Relaxed structures from a DFT study of interstitial H near the interface of SiO2 on Si(111)

They can include metastable forms and reference structures, such as a clean host or a free molecule. Learned potentials proposed many of the starting structures, and made any amorphous part.

A periodic cell (H13O170Si364, charge -1), relaxed in HSE06:
547
Lattice="11.5491 13.3358 0 -11.5491 13.3358 0 -0.2515 0.7446 30.4363" pbc="T T T"
Si -2.018 3.622 0.562
Si -2.01 16.941 0.58
Si -0.115 0.288 0.697
Si 0.017 6.895 0.73
Si 3.755 6.928 0.739
Si -5.958 10.316 0.684
Si -1.971 10.251 0.672
Si 1.847 10.273 0.736
Si 5.599 10.332 0.697
Si -3.958 13.532 0.659
Si 7.597 13.542 0.655
Si -0.112 13.607 0.702
Si 0.025 20.224 0.703
Si 3.727 20.272 0.686
Si -1.968 23.596 0.675
Si 1.843 23.615 0.728
Si 1.953 3.457 0.756
Si -3.935 6.848 0.849
Si -7.782 13.727 0.789
Si 3.774 13.724 0.798
Si 1.951 16.782 0.753
Si -5.876 16.931 0.839
Si 5.669 16.93 0.83
Si -3.936 20.185 0.86
Si -0.095 2.511 1.445
Si -3.966 9.163 1.353
Si 7.587 9.167 1.356
Si -9.708 12.523 1.445
Si -3.907 15.789 1.414
Si 7.643 15.799 1.409
Si 1.892 5.724 1.488
Si -1.944 5.801 1.494
Si -7.809 9.144 1.517
Si -0.063 9.132 1.491
Si 3.75 9.148 1.526
Si -5.891 12.51 1.503
Si -2.016 12.466 1.47
Si 1.847 12.516 1.451
Si 5.668 12.521 1.516
Si 9.536 12.476 1.471
Si -0.09 15.831 1.455
Si -1.938 19.134 1.48
Si 1.891 19.052 1.474
Si -0.061 22.462 1.478
Si -5.89 19.15 1.593
Si 5.642 19.16 1.553
Si -7.732 15.835 1.765
Si 3.817 15.835 1.765
Si -0.08 2.494 3.823
Si -1.966 5.799 3.848
Si -0.075 9.136 3.842
Si -3.936 9.155 3.755
Si 7.615 9.157 3.757
Si -9.706 12.497 3.816
Si -2.007 12.476 3.827
Si 1.845 12.496 3.821
Si 9.544 12.481 3.827
Si -3.906 15.8 3.799
Si -0.079 15.823 3.829
Si 7.644 15.806 3.795
Si -1.962 19.135 3.837
Si 1.87 19.11 3.841
Si -0.075 22.471 3.831
Si 1.87 5.775 3.852
Si -7.78 9.145 3.862
Si 3.773 9.148 3.87
Si -5.865 12.489 3.857
Si 5.688 12.496 3.867
Si -5.866 19.154 3.921
Si 5.674 19.16 3.892
Si -7.759 15.819 4.052
Si 3.789 15.822 4.052
Si -3.916 4.7 4.594
Si -2.015 8.04 4.599
Si 1.85 8.014 4.617
Si -5.839 8.056 4.631
Si 5.713 8.057 4.636
Si -7.792 11.377 4.634
Si -3.931 11.361 4.603
Si -0.076 11.369 4.607
Si 3.76 11.381 4.637
Si 7.621 11.363 4.605
Si -1.994 14.698 4.619
Si 9.556 14.704 4.615
Si -3.906 18.03 4.601
Si -0.058 18.029 4.648
Si 1.848 21.348 4.612
Si -2.013 21.374 4.594
Si -0.075 24.705 4.603
Si -0.058 4.695 4.654
Si 3.777 4.718 4.732
Si -9.726 14.698 4.666
Si -5.807 14.694 4.679
Si 1.826 14.697 4.669
Si 5.743 14.701 4.68
Si 3.777 18.058 4.724
Si -3.912 4.709 6.956
Si -0.06 4.702 7.001
Si -2.004 8.04 6.972
Si 1.857 8.027 6.97
Si -5.837 8.054 6.988
Si 5.715 8.053 6.991
Si -7.78 11.376 6.994
Si -3.919 11.362 6.967
Si -0.078 11.371 6.965
Si 3.769 11.379 6.995
Si 7.633 11.362 6.966
Si -9.715 14.695 7.022
Si -5.82 14.693 7.022
Si -1.996 14.701 6.98
Si 1.834 14.696 7.022
Si 5.729 14.698 7.023
Si 9.556 14.704 6.976
Si -3.906 18.04 6.96
Si -0.061 18.039 6.997
Si -2.002 21.375 6.966
Si 1.854 21.362 6.966
Si -0.075 24.706 6.962
Si 3.782 4.712 7.057
Si 3.781 18.053 7.051
Si 1.838 10.251 7.749
Si -0.088 0.243 7.79
Si -1.996 3.595 7.751
Si 1.853 3.588 7.798
Si -3.922 6.928 7.773
Si -0.068 6.933 7.763
Si 3.787 6.943 7.781
Si -5.844 10.274 7.775
Si -1.994 10.262 7.769
Si 5.704 10.274 7.769
Si -7.768 13.597 7.792
Si -3.905 13.574 7.784
Si -0.089 13.579 7.789
Si 3.781 13.6 7.791
Si 7.647 13.576 7.776
Si -5.819 16.929 7.766
Si -1.992 16.928 7.756
Si 1.853 16.926 7.793
Si 5.727 16.933 7.767
Si -3.918 20.261 7.771
Si -0.069 20.268 7.761
Si 3.785 20.282 7.781
Si -1.991 23.596 7.764
Si 1.84 23.585 7.751
Si -1.991 3.601 10.1
Si 1.861 3.593 10.144
Si -3.921 6.933 10.139
Si -0.052 6.935 10.123
Si 3.792 6.932 10.127
Si 1.833 10.247 10.102
Si -5.841 10.275 10.133
Si -1.99 10.271 10.137
Si 5.709 10.273 10.123
Si -3.914 13.578 10.137
Si -0.092 13.582 10.144
Si 7.641 13.576 10.126
Si 11.461 13.578 10.148
Si -5.808 16.93 10.11
Si -1.989 16.938 10.105
Si 1.856 16.934 10.138
Si 5.735 16.934 10.11
Si -3.914 20.268 10.136
Si -0.053 20.272 10.121
Si 3.786 20.273 10.127
Si -1.984 23.601 10.129
Si 1.835 23.578 10.105
Si -7.766 13.6 10.159
Si 3.782 13.604 10.156
Si -0.081 2.481 10.887
Si -1.977 5.828 10.883
Si 1.876 5.817 10.921
Si -0.081 9.144 10.946
Si -7.775 9.163 10.886
Si -3.911 9.165 10.917
Si 3.771 9.162 10.87
Si -9.701 12.456 10.893
Si 1.844 12.462 10.889
Si 5.713 12.486 10.932
Si -7.735 15.849 10.899
Si -3.892 15.803 10.896
Si -0.08 15.816 10.888
Si 7.654 15.802 10.885
Si 3.806 15.854 10.896
Si -5.842 19.141 10.915
Si 5.698 19.144 10.915
Si -1.973 19.164 10.889
Si 1.872 19.156 10.922
Si -3.91 22.502 10.905
Si -5.839 12.486 10.954
Si -2.011 12.482 10.973
Si 9.54 12.475 10.966
Si -0.078 22.479 10.952
Si -0.071 2.484 13.228
Si -1.957 5.833 13.229
Si 3.766 9.161 13.205
Si -9.709 12.439 13.24
Si 1.838 12.45 13.234
Si -3.874 15.806 13.245
Si -0.073 15.832 13.227
Si 7.67 15.799 13.231
Si -7.715 15.878 13.247
Si 3.821 15.887 13.243
Si -1.941 19.177 13.233
Si 3.756 22.491 13.224
Si 1.895 5.815 13.284
Si -0.093 9.136 13.322
Si -3.908 9.17 13.278
Si -5.847 12.491 13.327
Si -2.033 12.502 13.348
Si 5.714 12.49 13.295
Si 9.52 12.482 13.34
Si -5.838 19.132 13.274
Si 5.689 19.134 13.275
Si 1.878 19.16 13.282
Si -3.893 22.501 13.259
Si -0.089 22.461 13.328
Si -9.649 14.706 13.839
Si 1.891 14.714 13.844
Si -3.878 4.699 13.925
Si -5.854 8.05 13.943
Si 5.703 8.055 13.914
Si -3.854 18.041 13.942
Si -0.042 4.702 14.018
Si 1.877 8.04 14.047
Si 3.776 11.362 14.022
Si 5.723 14.743 14.016
Si -0.04 18.037 14.042
Si -2.03 8.015 14.124
Si -7.782 11.351 14.061
Si -0.108 11.374 14.075
Si -5.814 14.748 14.051
Si -1.961 14.743 14.134
Si 9.582 14.724 14.112
Si -2.027 21.354 14.142
Si 1.873 21.371 14.082
Si -0.104 24.7 14.082
Si -3.946 11.362 14.178
Si 7.599 11.352 14.166
Si -7.752 18.064 14.195
Si 3.771 18.073 14.198
Si -9.603 14.685 16.121
Si 1.931 14.707 16.129
Si 5.708 8.058 16.22
Si 7.7 17.999 16.236
Si -5.871 8.048 16.257
Si -3.802 18.027 16.258
Si -0.002 4.71 16.363
Si 1.897 8.044 16.399
Si -7.832 11.328 16.42
Si -0.165 11.37 16.434
Si 3.748 11.354 16.369
Si -5.81 14.768 16.402
Si 5.726 14.753 16.358
Si 0.014 18.16 16.381
Si 1.787 21.311 16.432
Si -0.157 24.694 16.444
Si -2.07 7.947 16.517
Si 9.614 14.748 16.503
Si -1.926 14.805 16.535
Si -1.966 21.247 16.526
Si 7.569 11.324 16.578
Si -3.982 11.351 16.588
Si -7.731 18.072 16.646
Si 3.774 18.087 16.653
Si -7.735 13.586 17.036
Si 3.803 13.598 17.018
Si 1.849 3.46 17.139
Si -4.106 6.797 17.136
Si -0.027 6.929 17.146
Si 1.782 10.282 17.1
Si -11.468 13.626 17.054
Si 0.069 13.641 17.055
Si 5.808 16.986 17.146
Si -4.052 20.188 17.102
Si 1.745 23.54 17.14
Si -1.924 3.688 17.23
Si 5.578 10.162 17.246
Si 7.62 13.633 17.151
Si -3.902 13.659 17.177
Si 1.796 16.817 17.155
Si -5.672 17.013 17.192
Si 3.884 7.06 17.284
Si -5.96 10.17 17.255
Si -2.055 10.166 17.297
Si -1.854 17.098 17.282
Si 3.818 20.427 17.308
Si -2.047 23.474 17.28
Si -0.032 20.244 17.454
H -7.809 13.644 18.513
H 3.759 13.63 18.498
O -11.004 13.815 18.636
O 0.526 13.8 18.64
O -4.657 19.913 18.64
O 1.553 3.009 18.716
O -4.643 6.474 18.687
O 1.682 10.303 18.735
O 1.506 16.335 18.733
O -4.073 13.843 18.807
O 7.426 13.838 18.776
O 6.173 17.211 18.752
O -5.247 17.285 18.78
O 1.553 23.49 18.769
O -1.828 3.933 18.87
O 4.167 7.448 18.886
O 5.293 9.845 18.863
O -6.202 9.867 18.88
O -2.021 9.943 18.943
O -1.7 17.386 18.917
O 4.124 20.85 18.909
O -2.031 23.301 18.931
Si 0.187 6.81 19.471
Si -10.348 14.991 19.533
Si 1.18 14.972 19.545
Si 6.563 18.519 19.633
Si -4.872 18.631 19.625
H 1.202 5.801 19.849
Si 4.6 8.72 19.829
Si -6.949 8.775 19.842
O -1.285 6.297 20.019
H 1.615 19.218 19.979
O 0.666 8.254 20.083
Si 1.675 9.529 20.143
O -3.556 11.663 20.137
O 8.002 11.695 20.141
Si -2.029 4.855 20.198
Si -3.505 13.269 20.185
Si 8.034 13.301 20.153
O 9.535 13.844 20.328
O -9.019 14.437 20.266
O 2.524 14.418 20.253
Si -1.889 18.174 20.331
Si 1.693 22.925 20.263
Si -2.624 10.369 20.378
O -1.997 13.765 20.414
O -3.458 18.559 20.396
Si -2.609 23.738 20.367
O -3.619 4.948 20.462
O 3.207 9.181 20.508
O 0.803 21.592 20.511
O 3.263 22.677 20.548
O 5.297 18.707 20.637
O -0.846 19.406 20.595
O 0.126 1.957 20.694
O 0.126 15.223 20.741
O -6.132 18.757 20.657
Si 0.677 19.99 20.798
O -5.965 8.48 21.118
O 5.601 8.483 21.107
O -3.521 9.238 21.092
O -3.497 22.603 21.091
O 1.181 10.571 21.26
O 1.217 24.104 21.256
O -1.437 10.69 21.399
O -4.368 13.806 21.402
O 7.199 13.849 21.386
Si 10.639 14.281 21.411
O -1.407 24.081 21.364
O -1.414 4.207 21.525
Si -0.861 14.17 21.472
O 4.745 14.702 21.526
O -6.796 14.732 21.55
O -1.709 17.197 21.589
Si -8.393 14.808 21.695
Si 3.151 14.777 21.685
O -0.055 12.843 21.89
O -0.15 26.298 21.922
Si -0.064 11.239 22.009
Si -0.074 24.689 22.006
Si 6.759 9.144 22.053
Si -4.815 9.155 22.058
O -8.847 16.304 22.124
O 2.697 16.268 22.131
Si 5.117 18.861 22.238
Si -6.302 18.846 22.262
Si -5.535 14.206 22.393
Si 6.016 14.212 22.375
O 1.17 19.81 22.365
O 1.46 6.86 22.573
O -5.248 10.613 22.611
O 6.313 10.588 22.631
O 10.021 15.159 22.63
O 3.813 19.755 22.646
O -5.005 6.133 22.669
O -4.853 19.384 22.7
H -1.532 21.553 22.722
O 4.001 6.443 22.755
O -8.914 13.79 22.849
O 2.642 13.758 22.844
O -1.432 14.947 22.781
Si -1.119 3.383 22.864
H 0.678 7.271 22.94
Si -1.169 16.549 22.941
O -6.41 17.427 23.033
O 5.073 17.46 23.049
O 0.385 16.8 23.165
O 0.419 3.484 23.253
O -5.991 12.965 23.286
O 5.596 12.959 23.27
H -1.166 21.318 23.324
O -4.967 15.319 23.401
O 6.544 15.349 23.372
Si 2.374 19.605 23.422
O -4.399 21.705 23.443
Si 1.986 3.411 23.511
O -4.445 8.405 23.465
Si 1.936 16.702 23.499
O -0.004 24.263 23.548
Si 2.606 6.357 23.599
O 0.013 10.814 23.553
Si -5.532 11.556 23.884
Si 6.043 11.556 23.886
O 2.477 4.823 24.049
Si -4.569 6.891 24.007
O 2.399 18.122 24.046
Si -4.473 20.198 24.02
O -1.877 4.023 24.123
Si -5.569 16.605 24.137
Si 5.94 16.627 24.119
O -1.855 17.208 24.234
Si 2.243 14.02 24.397
Si -9.296 14.065 24.404
O -3.172 6.314 24.615
O 2.262 15.612 24.644
O -9.209 15.654 24.647
O 0.738 13.539 24.667
O -10.82 13.649 24.671
O -3.091 19.606 24.653
O 2.133 20.524 24.745
O -6.76 11.054 24.797
O 4.816 11.063 24.805
O -4.34 17.376 24.811
O 7.186 17.392 24.773
O -4.243 11.742 24.862
O 7.329 11.748 24.865
H -1.71 13.064 24.91
H 9.833 13.149 24.883
O 2.404 7.147 25.012
Si 0.72 10.562 24.967
O 2.297 10.873 24.966
Si 0.677 23.968 24.966
O 2.266 24.22 24.963
Si -2.945 4.754 25.052
Si -2.907 18.041 25.099
O -5.715 19.955 25.056
O 5.765 19.96 25.064
O 0.594 8.998 25.291
O 4.972 16.213 25.344
O 0.476 22.424 25.317
O -8.27 13.256 25.352
O 3.294 13.25 25.352
O -6.553 16.216 25.356
Si -8.032 11.671 25.58
Si 3.542 11.668 25.588
Si -0.448 13.027 25.642
Si -0.46 26.452 25.629
Si 1.372 21.26 25.966
Si 1.485 7.92 26.092
O -0.004 11.512 26.053
O -0.012 24.945 26.052
Si -4.036 11.955 26.455
Si 7.537 11.968 26.457
O -2.506 4.638 26.606
Si -5.808 19.611 26.638
Si 5.717 19.585 26.643
O -2.495 17.956 26.659
O -2.631 11.283 26.903
O 8.931 11.278 26.904
O -4.059 13.517 26.856
O 7.535 13.531 26.852
O 10.94 14.02 26.946
Si -6.465 16.601 26.922
Si 5.075 16.581 26.914
O 0.286 20.458 26.895
O 0.354 7.118 26.959
O -0.568 13.942 26.955
O 5.804 18.023 27.028
O -5.754 18.052 27.038
O 2.453 21.829 27.037
O -4.533 7.016 27.174
O 2.468 8.58 27.198
O -7.807 11.461 27.172
O 3.761 11.458 27.18
O -4.513 20.376 27.177
O 4.369 6.81 27.263
O -5.206 11.222 27.258
O 6.359 11.259 27.27
O 4.34 20.079 27.288
O -7.911 16.663 27.611
O 3.634 16.651 27.612
O 5.906 15.438 27.677
O -5.628 15.471 27.7
O -0.636 3.185 27.817
O -0.926 9.358 27.787
O -3.055 15.701 27.841
O 8.47 15.748 27.828
O -0.619 16.464 27.808
O -0.926 22.7 27.811
Si -2.158 3.72 27.896
O -9.995 15.146 27.925
O 1.572 15.103 27.935
Si -2.134 17.01 27.919
Si -0.043 1.695 28.049
Si 3.763 8.082 28.027
O -6.726 9.206 27.953
O 4.881 9.236 28.033
Si -6.564 10.806 27.982
Si 5.011 10.84 28.008
Si -4.264 14.669 27.967
Si 7.293 14.681 27.958
Si -0.024 14.976 28.05
Si 3.702 21.387 27.958
O -2.081 7.037 28.057
Si -0.644 7.773 28.063
Si -2.246 10.255 28.087
O -2.09 20.38 28.105
Si -0.65 21.108 28.054
Si -2.241 23.602 28.102
O -3.482 9.218 28.248
Si -3.575 7.609 28.289
Si -3.581 20.962 28.315
O -3.481 22.571 28.281
Si -8.863 15.984 28.709
Si 2.69 15.964 28.713
O -2.356 4.441 29.338
O -2.324 17.732 29.358
O -0.458 1.101 29.491
O -0.014 7.6 29.532
O 3.393 7.677 29.533
O -2.081 11.079 29.463
O -6.496 11.289 29.511
O 5.066 11.352 29.528
O -4.283 14.062 29.459
O 7.283 14.081 29.454
O -0.449 14.401 29.496
O 0.021 20.918 29.507
O 3.305 21.06 29.482
O -2.079 24.442 29.467
O 1.994 3.827 29.599
O -8.054 14.914 29.627
O 3.512 14.907 29.635
O 1.986 17.139 29.598
O -4.238 7.206 29.686
H 1.613 10.982 29.681
O -4.273 20.551 29.696
H 1.612 24.326 29.673
H -6.282 17.69 29.795
H 5.261 17.67 29.786
